Calculated properties

LAK on r²SCAN geometries run on amorphous oxide of In and Zn in the atomic ratio 2:1, Zn atom (bonded to 4 O; 3.84 Å from the defect) at an O vacancy with one H 3.7 Å away (charge -1; as H on metal; the missing O was bonded to 1 In and 2 Zn; the metals nearest to the vacant site are Zn at 1.7 Å, In at 1.8 Å, Zn at 1.8 Å, Zn at 3.0 Å and In at 3.4 Å) (remark: such values missed their lab check; a learned potential made the glass; it may ionize in a larger cell; metals trap two of the electrons, and in HSE06 such forms are almost never as stable as charge +1) finished: C_Q(⁶⁷Zn) = -29.6 MHz